r2SCAN gives the point defect In$_{\mathrm{Al}}$ (next to 12 Ti) in monoclinic Ti$_{8}$Al$_{3}$ (C2/m) (1 in every 9 substituted) a density of states within about 0.4 eV of the Fermi level of 0.980 states/eV per atom. HSE06 gives the point defect O$_{\mathrm{N}}$ in tetragonal Ca$_{2}$RhPdN (P4/mmm) (1 in every 6 substituted) a density of states within about 0.4 eV of the Fermi level of 0.361 states/eV per atom. optB88-vdW gives the point defect Os$_{\mathrm{Fe}}$ (next to 8 Al) in orthorhombic Fe$_{4}$GaAl$_{3}$ (Pmmm) (1 in every 16 substituted) a density of states within about 0.4 eV of the Fermi level of 1.089 states/eV per atom, a spin polarisation near the Fermi level of -52.25 %, a net spin moment of the cell of 10.04 μB and a largest spin moment on one atom of 0.962 μB. PBEsol gives the neutral point defect H$_{\mathrm{i}}$ in monoclinic Ca$_{3}$Mg$_{2}$Ga$_{4}$ (C2/m) (27 atoms/cell) a density of states within about 0.4 eV of the Fermi level of 0.447 states/eV per atom. PBEsol gives the point defect Pb$_{\mathrm{Si}}$ in L21 MnFe$_{2}$Si (1 in every 8 substituted) a density of states within about 0.4 eV of the Fermi level of 0.804 states/eV per atom, a spin polarisation near the Fermi level of 78.33 %, a net spin moment of the cell of 24.02 μB and a largest spin moment on one atom of 2.527 μB. r2SCAN+SOC gives the neutral point defect C$_{\mathrm{i}}$ in tetragonal LaIrCoP$_{2}$ (I-4m2) (25 atoms/cell) a density of states within about 0.4 eV of the Fermi level of 0.547 states/eV per atom. HSE06 predicts that the point defect Li$_{\mathrm{Pd}}$ in orthorhombic Sr$_{2}$PdSn$_{3}$ (Fmmm) (1 in every 4 substituted) has a density of states within about 0.4 eV of the Fermi level of 0.347 states/eV per atom. PBEsol gives the point defect W$_{\mathrm{Hf}}$ in hexagonal HfMoN$_{2}$ (P-6m2) (12.5% W doping) a density of states within about 0.4 eV of the Fermi level of 0.433 states/eV per atom. HSE06 gives the point defect Cd$_{\mathrm{In}}$ (site 1 of 2) in hexagonal Ag$_{2}$In (P-62m) (11.1% Cd doping) (remark: doubtful: the k-mesh, or the interpolation on it, may be too coarse) a density of states within about 0.4 eV of the Fermi level of 0.223 states/eV per atom. HSE06 predicts that the point defect P$_{\mathrm{C}}$ in tetragonal HfZr$_{2}$CN$_{2}$ (I4/mmm) (1 in every 5 substituted) has a density of states within about 0.4 eV of the Fermi level of 0.239 states/eV per atom. r2SCAN gives a neutral Ge-on-Ni antisite (next to 4 Ge and 8 Ni) in FeNi6Ge (P4/mmm) (32-atom cell) a density of states within about 0.4 eV of the Fermi level of 0.598 states/eV per atom, a spin polarisation near the Fermi level of -43.26 %, a net spin moment of the cell of 23.56 μB and a largest spin moment on one atom of 3.276 μB. r2SCAN gives the point defect Cd$_{\mathrm{Rh}}$ in L12 TaRh$_{3}$ (1 in every 24 substituted) a density of states within about 0.4 eV of the Fermi level of 0.559 states/eV per atom. vdW-DF-cx predicts that a neutral Pt-on-Mg antisite (next to 8 Mg and 2 Pt) in SrMg11Pt (P-1) (26-atom cell) has a density of states within about 0.4 eV of the Fermi level of 0.488 states/eV per atom. PBEsol gives the point defect Y$_{\mathrm{Sc}}$ in orthorhombic UScS$_{3}$ (Cmcm) (1 in every 6 substituted) a density of states within about 0.4 eV of the Fermi level of 1.319 states/eV per atom, a spin polarisation near the Fermi level of 79.42 %, a net spin moment of the cell of 14.63 μB and a largest spin moment on one atom of 2.031 μB. BEEF-vdW predicts that rhombohedral Hf$_{4}$IrCo$_{3}$ (R-3m) has a density of states within about 0.4 eV of the Fermi level of 0.784 states/eV per atom, a spin polarisation near the Fermi level of 6.70 % and a largest spin moment on one atom of 1.226 μB. r2SCAN+D3(BJ)-ATM predicts that IrSnSe4 (C2/m) has a density of states within about 0.4 eV of the Fermi level of 0.585 states/eV per atom.